Relaxed structures from a DFT study of interstitial Zn near the interface of amorphous Al2O3 on amorphous InGa3Zn2O8

They can include metastable forms and reference structures, such as a clean host or a free molecule. Learned potentials proposed many of the starting structures, and made any amorphous part.

A periodic cell (Al52Ga30In10O158Zn21, charge +2), relaxed in r2SCAN:
271
Lattice="11 0 0 0 11 0 0 0 25.3497" pbc="T T T"
Ga 8.385 3.949 0.217
O 7.942 9.432 0.229
O 0.308 9.946 0.273
In 2.506 3.793 0.547
Zn 3.615 0.587 0.692
O 5.612 7.264 0.742
Zn 7.691 0.429 0.769
O 3.648 5.583 0.825
Ga 9.633 9.12 0.932
Ga 5.501 5.278 0.966
Ga 3.563 7.547 0.974
O 9.084 5.473 1.119
O 1.606 7.793 1.104
O 5.691 3.239 1.2
In 0.115 6.24 1.25
O 8.916 2.834 1.609
O 3.358 9.92 1.622
O 3.043 2.191 1.698
O 0.353 1.002 1.788
Zn 10.845 2.87 1.757
Zn 1.454 9.782 1.912
O 6.286 0.359 2.133
O 9.015 10.584 2.142
O 0.915 4.42 2.219
O 9.92 7.816 2.299
Ga 5.994 2.095 2.587
Zn 8.392 6.426 2.727
O 5.944 5.504 2.782
O 3.961 7.753 2.817
O 7.293 7.989 3.046
Ga 10.295 0.372 3.225
Zn 8.628 3.664 3.301
Ga 5.673 7.276 3.39
Ga 3.872 9.748 3.406
In 7.301 10.017 3.442
Ga 2.842 1.959 3.486
O 0.405 9.824 3.598
O 0.951 6.675 3.718
O 7.246 2.418 3.919
O 4.641 2.506 3.877
O 2.849 0.235 3.99
Zn 4.802 4.546 3.957
Ga 1.292 4.766 4.032
Ga 10.742 8.06 3.951
O 9.992 1.907 4.264
O 8.681 5.254 4.274
Zn 2.776 7.094 4.332
O 5.443 9.7 4.346
O 1.751 2.911 4.554
O 3.102 5.187 4.641
O 8.716 10.683 4.881
O 2.982 8.859 5.032
Zn 1.656 10.306 5.141
Ga 8.295 1.513 5.204
O 5.229 7.185 5.199
Ga 5.493 2.405 5.574
O 5.906 4.223 5.628
O 10.059 7.978 5.612
O 0.516 4.702 5.758
Zn 10.66 2.935 5.887
Ga 4.662 8.825 5.978
O 6.653 1.083 6.088
In 7.799 5.003 6.207
Zn 4.799 5.835 6.439
O 8.72 2.866 6.484
In 2.421 3.848 6.528
Zn 10.763 6.314 6.605
O 4.025 2.409 6.71
In 9.12 9.551 6.666
O 0.582 10.29 6.673
O 4.542 10.433 6.962
O 7.083 9.131 7.159
O 0.933 2.47 7.423
O 1.37 7.051 7.418
Ga 6.319 10.782 7.426
O 9.208 5.705 7.473
O 3.613 5.074 7.727
O 6.326 5.97 7.654
Zn 1.478 0.596 7.765
O 4.235 8.03 7.777
Ga 0.874 8.736 7.756
O 8.824 0.232 8.052
Ga 4.425 1.918 8.432
O 10.123 8.825 8.423
In 8.033 2.218 8.473
Ga 3.857 9.78 8.646
O 6.118 1.19 8.677
Zn 2.902 6.698 8.685
In 6.193 7.802 8.767
O 3.135 0.728 8.873
O 2.035 9.503 8.91
Ga 5.486 4.809 8.978
O 7.152 3.989 9.145
Ga 0.376 2.743 9.215
Zn 8.796 5.131 9.259
O 9.652 3.211 9.502
O 4.506 3.287 9.649
O 5.525 9.732 9.552
O 0.258 0.863 9.667
O 1.644 3.952 9.784
Ga 9.587 10.935 9.754
O 4.875 6.291 9.943
O 7.807 7.28 9.948
Ga 9.524 7.893 9.883
O 10.133 6.234 10.309
Zn 1.917 0.049 10.363
O 8.205 1 10.536
Zn 6.285 0.259 10.556
O 2.193 6.934 10.616
Ga 3.092 3.338 10.815
O 9.809 9.471 10.935
In 0.808 5.416 11.138
O 3.024 9.827 11.315
O 2.44 1.758 11.522
In 9.123 2.6 11.628
Zn 7.809 6.313 11.723
Ga 4.394 6.385 11.733
O 10.991 3.535 11.94
Ga 2.211 8.322 11.882
O 5.303 1.048 12.035
O 3.512 4.681 12.023
O 8.231 4.48 12.137
O 6.048 6.924 12.376
Zn 3.67 0.183 12.54
O 10.283 1.114 12.801
Ga 1.069 1.566 12.802
Ga 9.848 9.096 12.776
O 8.481 7.852 12.92
O 3.478 7.481 12.979
O 0.633 8.328 12.954
O 0.658 5.632 13.254
Ga 6.173 1.887 13.382
O 1.948 0.071 13.503
Ga 6.719 8.259 13.499
O 8.021 2.132 13.602
O 5.984 3.699 13.645
Al 0.049 4.055 13.654
Al 7.821 4.103 13.817
Zn 4.107 4.162 13.751
O 6.55 10.052 13.752
O 1.268 2.857 14.071
Al 0.728 7.051 14.23
O 9.71 10.043 14.345
Ga 9.434 0.967 14.551
O 9.552 4.046 14.587
O 7.503 5.618 14.777
Al 3.742 7.509 14.808
O 4.215 5.72 15.012
O 5.519 1.381 15.092
O 5.783 7.633 15.072
O 3.345 9.305 15.089
Al 1.982 10.48 15.144
O 10.336 7.284 15.248
O 2.092 6.796 15.268
Al 6.477 10.863 15.287
O 3.302 3.438 15.48
Al 5.89 5.808 15.613
Al 8.793 6.494 15.705
Al 1.458 2.514 15.839
Al 9.953 8.999 15.795
O 8.084 0.368 15.887
O 10.539 1.903 15.896
Al 2.569 5.131 15.871
O 2.297 0.959 16.04
Al 4.815 2.719 16.141
O 0.868 4.282 16.139
O 8.307 8.232 16.072
O 0.638 9.675 16.061
Al 9.869 3.587 16.386
O 5.853 4.145 16.471
O 5.751 9.833 16.501
Al 6.615 8.239 16.699
Al 4.079 9.386 16.715
O 8.153 2.88 16.944
O 9.037 5.203 16.929
O 4.123 7.674 17.011
O 6.742 6.402 17.169
Al 7.376 4.43 17.352
Al 8.068 1.214 17.452
O 4.387 1.962 17.636
O 2.71 5.309 17.618
O 2.933 10.205 17.659
O 1.612 2.536 17.813
Al 1.153 9.626 17.804
Al 2.75 1.036 17.913
Al 2.953 6.984 18.124
O 10.361 3.462 18.225
Al 1.228 4.353 18.186
O 1.506 7.963 18.247
O 6.629 0.646 18.321
O 10.316 9.1 18.282
O 6.951 8.582 18.423
O 9.409 0.781 18.532
O 0.968 0.22 18.619
Al 10.983 1.8 18.554
O 0.185 5.745 18.554
Al 7.362 6.879 18.903
Al 9.555 5.067 18.977
Al 10.871 7.433 18.992
O 7.586 4.81 19.082
Al 5.225 1.604 19.181
O 9.095 6.88 19.169
Al 6.469 10.108 19.312
Al 9.483 10.21 19.417
O 3.51 0.982 19.656
O 4.86 9.375 19.697
O 3.556 6.794 19.766
O 6.06 2.946 20.123
O 1.896 4.295 20.052
O 6.094 6.521 20.115
O 0.499 1.898 20.28
O 7.962 9.964 20.306
Al 1.018 0.168 20.501
Al 6.263 4.744 20.499
O 5.796 0.497 20.619
Al 4.935 7.826 20.591
O 2.205 9.82 20.612
O 9.868 4.706 20.712
O 0.464 7.365 20.714
Al 3.904 10.549 20.67
Al 3.03 5.464 20.761
O 10.483 10.318 20.835
Al 1.38 3.037 21.206
O 4.471 4.613 21.358
Al 6.659 1.846 21.459
Al 1.829 8.27 21.536
Al 0.182 5.747 21.59
O 3.625 8.189 21.838
O 6.114 8.55 21.937
O 8.321 2.378 21.985
Al 7.586 9.531 21.986
O 7.25 4.926 22.058
O 2.034 6.097 22.125
O 2.768 2.411 22.187
Al 8.93 4.22 22.157
O 1.054 0.413 22.313
O 0.523 3.969 22.405
O 4.009 10.917 22.519
Al 4.206 3.346 22.576
Al 10.659 10.209 22.636
O 5.698 2.455 22.839
O 9.919 6.048 22.817
O 9.131 9.052 22.762
O 7.179 0.127 22.873
Al 2.549 0.817 23.045
O 0.896 8.864 23.03
Al 4.569 8.163 23.294
Al 8.504 1.393 23.475
Al 6.602 5.811 23.462
O 4.977 6.434 23.463
Al 9.321 7.472 23.593
Al 5.473 10.943 23.581
O 10.001 0.519 23.924
O 9.347 3.79 23.948
Zn 2.971 5.959 23.895
Al 0.119 4.011 24.076
O 7.614 7.147 24.078
O 4.031 3.638 24.319
O 5.494 9.31 24.317
O 3.052 7.976 24.478
O 2.149 0.609 24.716
Al 5.739 2.695 24.767
O 6.674 4.623 24.84
Al 1.155 8.469 24.765
O 5.097 1.008 24.906
O 7.558 1.977 24.867
O 1.17 5.228 24.871
O 10.39 7.728 24.994
O 0.567 2.674 25.147
Al 6.698 8.288 25.161
Al 0.442 0.807 25.259

A periodic cell (Al52Ga30In10O158Zn21, charge +2), relaxed in r2SCAN:
271
Lattice="11 0 0 0 11 0 0 0 25.3497" pbc="T T T"
Ga 8.444 4.082 0.228
O 7.937 9.375 0.233
O 0.327 9.935 0.268
In 2.425 3.828 0.575
Zn 3.611 0.647 0.686
O 5.605 7.158 0.718
Zn 7.689 0.335 0.771
Ga 9.646 9.107 0.932
Ga 5.494 5.201 0.999
Ga 3.541 7.41 0.98
O 3.643 5.489 1.093
O 9.059 5.583 1.134
O 1.615 7.793 1.122
O 5.67 3.179 1.151
In 0.108 6.255 1.289
O 8.877 2.93 1.604
O 3.349 10.014 1.649
O 3.011 2.223 1.702
O 0.321 1.002 1.771
Zn 10.804 2.858 1.765
Zn 1.468 9.777 1.904
O 6.284 0.346 2.133
O 9.012 10.565 2.145
O 0.855 4.417 2.252
O 9.931 7.84 2.329
Ga 5.998 2.081 2.585
O 5.999 5.468 2.801
Zn 8.4 6.471 2.784
O 3.979 7.792 2.786
O 7.263 8.012 3.009
Ga 10.294 0.364 3.225
Zn 8.588 3.723 3.309
Ga 5.668 7.253 3.362
Ga 3.882 9.791 3.405
Ga 2.84 1.975 3.49
In 7.296 10.02 3.469
O 0.425 9.841 3.603
O 0.962 6.685 3.718
O 7.255 2.425 3.902
O 4.649 2.52 3.864
O 2.877 0.272 4.05
Zn 4.792 4.557 3.958
Ga 1.292 4.776 4.047
Ga 10.77 8.082 3.971
O 10.002 1.912 4.25
O 8.691 5.288 4.311
Zn 2.796 7.107 4.298
O 5.44 9.735 4.37
O 1.759 2.928 4.569
O 3.105 5.203 4.65
O 8.729 10.694 4.881
O 2.979 8.868 5.015
Ga 8.307 1.53 5.191
O 5.222 7.194 5.173
Zn 1.667 10.326 5.155
Ga 5.49 2.417 5.571
O 5.91 4.23 5.632
O 10.073 7.993 5.626
O 0.521 4.713 5.774
Zn 10.672 2.938 5.88
Ga 4.649 8.832 5.968
O 6.658 1.096 6.069
In 7.797 5.011 6.239
Zn 4.798 5.854 6.428
O 8.73 2.873 6.478
In 2.425 3.856 6.542
Zn 10.765 6.321 6.619
O 4.029 2.416 6.714
In 9.143 9.574 6.68
O 0.583 10.291 6.682
O 4.539 10.439 6.963
O 7.104 9.153 7.167
O 0.935 2.475 7.43
O 1.373 7.052 7.437
Ga 6.317 10.795 7.395
O 9.213 5.718 7.493
O 6.324 5.997 7.645
O 3.632 5.081 7.732
Zn 1.481 0.599 7.775
O 4.239 8.037 7.765
Ga 0.879 8.737 7.769
O 8.861 0.252 8.055
Ga 4.435 1.921 8.435
O 10.131 8.835 8.445
In 8.041 2.219 8.47
Ga 3.863 9.786 8.648
O 6.127 1.184 8.667
Zn 2.911 6.705 8.695
In 6.199 7.819 8.766
O 3.142 0.736 8.878
O 2.043 9.514 8.912
Ga 5.474 4.822 8.958
O 7.147 3.999 9.098
Ga 0.376 2.75 9.22
Zn 8.796 5.133 9.272
O 9.65 3.217 9.511
O 4.513 3.292 9.65
O 5.516 9.726 9.569
O 0.266 0.873 9.682
O 1.643 3.964 9.785
Ga 9.599 10.938 9.764
O 4.87 6.301 9.94
Ga 9.525 7.902 9.902
O 7.806 7.293 9.956
O 10.118 6.238 10.34
Zn 1.926 0.056 10.37
O 8.207 1 10.537
Zn 6.292 0.254 10.552
O 2.176 6.945 10.615
Ga 3.096 3.348 10.811
O 9.812 9.479 10.956
In 0.806 5.423 11.146
O 3.024 9.829 11.322
O 2.447 1.771 11.522
In 9.127 2.592 11.637
Zn 7.829 6.316 11.728
Ga 4.412 6.387 11.737
O 10.997 3.531 11.948
Ga 2.213 8.323 11.888
O 5.31 1.048 12.031
O 3.517 4.689 12.023
O 8.233 4.475 12.136
O 6.065 6.919 12.379
Zn 3.675 0.19 12.536
O 10.285 1.107 12.809
Ga 1.068 1.581 12.796
Ga 9.855 9.106 12.803
O 8.496 7.849 12.934
O 3.488 7.481 12.975
O 0.64 8.337 12.971
O 0.646 5.642 13.263
Ga 6.175 1.888 13.38
O 1.952 0.087 13.494
Ga 6.732 8.258 13.502
O 8.022 2.131 13.608
O 5.985 3.7 13.642
Al 0.049 4.06 13.661
Zn 4.108 4.161 13.749
O 6.561 10.052 13.749
Al 7.821 4.102 13.817
O 1.27 2.863 14.075
Al 0.725 7.059 14.245
O 9.711 10.039 14.381
Ga 9.44 0.959 14.562
O 9.552 4.045 14.591
O 7.506 5.617 14.777
Al 3.748 7.512 14.805
O 4.218 5.72 15.008
O 5.519 1.381 15.091
O 5.783 7.634 15.068
O 3.355 9.315 15.072
Al 1.992 10.488 15.128
O 2.099 6.799 15.267
O 10.346 7.288 15.283
Al 6.482 10.865 15.282
O 3.305 3.439 15.483
Al 5.891 5.808 15.608
Al 8.795 6.496 15.704
Al 1.462 2.514 15.841
O 8.079 0.373 15.896
O 10.542 1.903 15.9
Al 2.576 5.133 15.87
Al 9.96 9.002 15.855
O 2.31 0.961 16.036
O 0.662 9.679 16.046
Al 4.816 2.717 16.143
O 0.874 4.283 16.144
O 8.299 8.226 16.069
Al 9.862 3.581 16.387
O 5.852 4.145 16.464
O 5.757 9.838 16.497
Al 6.613 8.24 16.695
Al 4.085 9.396 16.698
O 8.148 2.88 16.948
O 9.031 5.2 16.93
O 4.119 7.683 16.994
O 6.731 6.402 17.169
Al 7.369 4.432 17.349
Al 8.059 1.216 17.46
O 4.393 1.97 17.645
O 2.71 5.318 17.619
O 2.946 10.206 17.656
O 1.613 2.53 17.811
Al 1.171 9.632 17.78
Al 2.76 1.037 17.909
Al 2.947 7 18.107
O 10.361 3.458 18.221
Al 1.221 4.352 18.172
O 1.49 7.967 18.224
O 10.284 9.101 18.201
O 6.623 0.651 18.339
O 6.949 8.586 18.419
O 9.409 0.782 18.527
O 0.178 5.743 18.546
O 0.965 0.21 18.609
Al 10.984 1.795 18.551
Al 7.353 6.88 18.896
Al 9.547 5.063 18.966
Al 10.856 7.435 18.961
O 7.574 4.808 19.079
Al 5.22 1.606 19.2
O 9.086 6.878 19.153
Al 6.473 10.109 19.314
Al 9.486 10.203 19.392
O 3.507 0.967 19.652
O 4.872 9.382 19.708
O 3.545 6.829 19.751
O 1.884 4.287 20.031
O 6.043 2.956 20.148
O 6.088 6.528 20.11
O 0.498 1.882 20.279
O 7.969 9.97 20.298
Al 1.03 0.147 20.486
Al 6.248 4.755 20.492
Al 4.943 7.834 20.607
O 2.212 9.792 20.599
O 5.787 0.522 20.652
O 9.864 4.688 20.702
Al 3.014 5.474 20.705
O 0.425 7.39 20.681
Al 3.9 10.539 20.675
O 10.495 10.286 20.807
Al 1.381 3.03 21.196
O 4.446 4.63 21.316
Al 6.613 1.884 21.505
Al 1.836 8.224 21.52
Al 0.164 5.763 21.552
O 3.637 8.185 21.852
O 6.128 8.551 21.938
O 8.296 2.363 22.02
O 7.253 4.917 22.039
O 2.003 6.148 22.048
Al 7.594 9.518 21.972
O 2.788 2.376 22.136
Al 8.925 4.219 22.152
O 1.067 0.38 22.295
O 0.547 3.981 22.404
O 4.008 10.892 22.526
Al 4.147 3.411 22.58
Al 10.684 10.17 22.614
O 9.915 6.061 22.785
O 9.136 9.04 22.752
O 7.159 0.093 22.887
O 5.67 2.572 22.912
Al 2.553 0.811 23.027
O 0.913 8.83 23.028
Al 4.548 8.097 23.324
O 5.017 6.404 23.429
Al 8.522 1.304 23.451
Al 6.619 5.775 23.459
Al 9.325 7.467 23.591
Al 5.458 10.859 23.594
Zn 2.959 5.84 23.781
O 10.027 0.473 23.894
O 9.338 3.843 23.95
Al 0.113 4.027 24.072
O 7.632 7.102 24.087
O 3.667 3.981 24.166
O 5.47 9.247 24.351
O 3.043 7.838 24.483
O 2.153 0.643 24.702
Al 5.965 2.591 24.777
O 6.687 4.556 24.83
Al 1.157 8.424 24.764
O 5.102 1.01 24.867
O 7.635 1.859 24.873
O 1.083 5.264 24.916
O 10.388 7.728 24.997
O 0.524 2.675 25.143
Al 0.443 0.802 25.247
Al 6.696 8.218 25.174

A periodic cell (Al52Ga30In10O158Zn21, charge +2), relaxed in HSE06:
271
Lattice="11 0 0 0 11 0 0 0 25.3497" pbc="T T T"
Ga 8.455 4.129 0.224
O 7.944 9.358 0.236
O 0.328 9.939 0.262
In 2.425 3.845 0.558
Zn 3.601 0.672 0.681
O 5.616 7.153 0.693
Zn 7.675 0.305 0.765
Ga 9.652 9.106 0.931
Ga 5.5 5.202 0.986
Ga 3.557 7.406 0.955
O 5.686 3.172 1.143
O 3.653 5.492 1.065
O 9.071 5.617 1.129
O 1.626 7.794 1.104
In 0.115 6.266 1.281
O 8.885 2.979 1.593
O 0.307 1.02 1.743
O 3.002 2.254 1.699
Zn 10.811 2.881 1.725
O 3.344 10.054 1.669
Zn 1.473 9.772 1.888
O 6.298 0.347 2.149
O 9.016 10.557 2.151
O 0.852 4.441 2.251
O 9.95 7.85 2.33
Ga 6.014 2.083 2.583
O 3.997 7.808 2.75
O 5.989 5.477 2.783
Zn 8.414 6.489 2.791
O 7.263 8.019 3.01
Ga 10.303 0.381 3.195
Zn 8.576 3.724 3.314
Ga 5.669 7.26 3.347
Ga 3.892 9.819 3.409
Ga 2.854 1.992 3.487
In 7.302 10.017 3.473
O 0.43 9.862 3.593
O 0.969 6.704 3.721
O 7.265 2.416 3.9
O 4.665 2.527 3.856
Zn 4.803 4.564 3.958
Ga 1.302 4.792 4.04
Ga 10.784 8.103 3.97
O 2.896 0.299 4.064
O 10.002 1.885 4.263
O 8.663 5.291 4.313
Zn 2.817 7.115 4.251
O 5.448 9.728 4.366
O 1.776 2.947 4.563
O 3.11 5.214 4.632
O 8.689 10.682 4.91
O 2.989 8.876 4.983
Zn 1.675 10.325 5.142
Ga 8.305 1.521 5.197
O 5.204 7.191 5.152
Ga 5.481 2.423 5.572
O 5.912 4.229 5.63
O 10.08 8.02 5.619
O 0.527 4.72 5.759
Zn 10.659 2.956 5.888
Ga 4.643 8.826 5.952
O 6.649 1.112 6.078
In 7.788 5.003 6.236
Zn 4.798 5.863 6.434
O 8.724 2.864 6.479
In 2.422 3.858 6.525
Zn 10.765 6.333 6.61
O 4.028 2.423 6.716
In 9.129 9.569 6.69
O 0.631 10.296 6.698
O 4.541 10.425 6.956
O 7.107 9.161 7.197
O 0.934 2.506 7.441
Ga 6.309 10.797 7.382
O 9.209 5.704 7.467
O 1.352 7.066 7.465
O 6.319 5.992 7.648
O 3.611 5.078 7.716
O 4.247 8.028 7.745
Zn 1.473 0.634 7.776
Ga 0.883 8.756 7.792
O 8.868 0.258 8.062
Ga 4.431 1.915 8.432
O 10.126 8.837 8.437
In 8.038 2.212 8.474
Ga 3.866 9.772 8.632
O 6.12 1.171 8.668
Zn 2.9 6.7 8.69
In 6.189 7.812 8.769
O 3.14 0.723 8.863
Ga 5.473 4.816 8.961
O 2.067 9.474 8.95
O 7.14 3.987 9.077
Ga 0.371 2.755 9.234
Zn 8.802 5.129 9.25
O 9.643 3.209 9.513
O 4.492 3.289 9.638
O 5.496 9.708 9.578
O 0.272 0.874 9.675
O 1.631 3.958 9.823
Ga 9.599 10.953 9.77
O 4.87 6.292 9.937
O 7.801 7.27 9.941
Ga 9.51 7.9 9.885
O 10.132 6.249 10.316
Zn 1.947 0.053 10.367
O 8.211 1.009 10.543
Zn 6.278 0.252 10.557
O 2.214 6.91 10.663
Ga 3.093 3.341 10.825
O 9.788 9.474 10.943
In 0.786 5.425 11.154
O 2.995 9.826 11.372
O 2.438 1.765 11.538
In 9.119 2.602 11.646
Zn 7.78 6.316 11.736
Ga 4.367 6.388 11.727
Ga 2.207 8.31 11.917
O 10.969 3.549 11.952
O 3.545 4.667 12.032
O 5.314 1.036 12.059
O 8.208 4.47 12.146
O 6.021 6.938 12.373
Zn 3.676 0.171 12.57
O 10.29 1.135 12.82
Ga 1.078 1.569 12.829
Ga 9.833 9.081 12.781
O 8.457 7.856 12.924
O 3.468 7.466 13.009
O 0.615 8.313 12.967
O 0.648 5.626 13.264
Ga 6.178 1.875 13.406
O 1.952 0.09 13.542
Ga 6.697 8.257 13.507
O 8.022 2.123 13.613
O 5.992 3.682 13.679
Al 0.036 4.052 13.663
Al 7.817 4.096 13.83
Zn 4.124 4.169 13.768
O 6.534 10.045 13.78
O 1.262 2.869 14.088
Al 0.719 7.038 14.243
O 9.698 10.043 14.34
Ga 9.43 0.969 14.557
O 9.545 4.045 14.6
O 7.499 5.61 14.793
Al 3.728 7.497 14.838
O 4.212 5.715 15.037
O 5.519 1.376 15.115
O 5.784 7.626 15.086
O 3.333 9.301 15.095
Al 1.977 10.481 15.171
O 2.079 6.774 15.279
O 10.322 7.279 15.252
Al 6.473 10.858 15.31
O 3.303 3.434 15.495
Al 5.887 5.804 15.628
Al 8.78 6.489 15.723
Al 9.944 8.996 15.78
O 8.079 0.366 15.902
O 10.531 1.902 15.898
Al 1.445 2.51 15.855
Al 2.569 5.116 15.887
O 2.289 0.961 16.061
O 8.307 8.23 16.083
O 0.62 9.676 16.066
Al 4.81 2.715 16.163
O 0.866 4.273 16.164
Al 9.861 3.575 16.396
O 5.848 4.143 16.488
O 5.743 9.826 16.517
Al 6.616 8.237 16.703
Al 4.07 9.38 16.714
O 9.032 5.193 16.939
O 8.149 2.874 16.956
O 4.098 7.666 16.988
O 6.744 6.402 17.172
Al 7.374 4.423 17.356
Al 8.066 1.21 17.466
O 2.698 5.306 17.631
O 4.385 1.96 17.66
O 2.916 10.192 17.651
O 1.602 2.526 17.827
Al 1.134 9.62 17.807
Al 2.745 1.026 17.923
Al 2.931 6.988 18.108
O 10.355 3.454 18.232
Al 1.21 4.345 18.182
O 1.481 7.952 18.228
O 6.628 0.646 18.344
O 10.307 9.098 18.293
O 6.942 8.574 18.428
O 9.411 0.781 18.538
O 0.963 0.211 18.626
Al 10.984 1.796 18.571
O 0.173 5.736 18.569
Al 7.354 6.871 18.901
Al 9.544 5.059 18.978
Al 10.851 7.431 18.984
O 7.568 4.801 19.084
Al 5.218 1.592 19.209
O 9.082 6.865 19.16
Al 6.474 10.104 19.318
Al 9.49 10.214 19.423
O 3.508 0.947 19.657
O 3.551 6.822 19.744
O 4.871 9.381 19.706
O 1.886 4.285 20.038
O 6.09 6.521 20.115
O 6.037 2.949 20.157
O 0.504 1.884 20.294
O 7.966 9.962 20.302
Al 1.028 0.149 20.501
Al 6.246 4.748 20.495
Al 4.944 7.829 20.597
O 2.201 9.785 20.607
O 5.793 0.519 20.655
O 9.857 4.684 20.714
Al 3.017 5.472 20.701
O 0.422 7.383 20.697
Al 3.89 10.52 20.679
O 10.483 10.319 20.839
Al 1.391 3.032 21.202
O 4.446 4.627 21.316
Al 6.61 1.882 21.509
Al 1.834 8.216 21.526
Al 0.167 5.754 21.554
O 3.639 8.188 21.841
O 6.122 8.557 21.935
O 8.291 2.361 22.026
O 7.252 4.911 22.04
O 2.012 6.153 22.041
Al 7.593 9.517 21.974
O 2.796 2.374 22.137
Al 8.92 4.211 22.155
O 1.078 0.378 22.305
O 0.558 3.989 22.401
O 4.011 10.888 22.525
Al 4.152 3.412 22.581
Al 10.689 10.175 22.627
O 9.932 6.059 22.796
O 9.135 9.042 22.753
O 7.161 0.092 22.881
O 5.671 2.57 22.92
Al 2.562 0.812 23.026
O 0.913 8.829 23.03
Al 4.57 8.108 23.302
Al 8.522 1.299 23.449
O 5.03 6.413 23.412
Al 6.625 5.777 23.454
Al 9.338 7.47 23.586
Al 5.463 10.861 23.585
Zn 2.981 5.855 23.762
O 10.03 0.476 23.891
O 9.339 3.848 23.948
Al 0.112 4.043 24.062
O 7.642 7.102 24.069
O 3.652 3.994 24.151
O 5.485 9.25 24.341
O 3.059 7.846 24.473
O 2.154 0.652 24.697
Al 5.986 2.572 24.78
O 6.697 4.566 24.832
Al 1.159 8.427 24.76
O 5.107 1.002 24.865
O 7.641 1.834 24.874
O 1.076 5.268 24.923
O 10.394 7.738 24.994
O 0.53 2.686 25.122
Al 0.445 0.811 25.231
Al 6.705 8.211 25.156
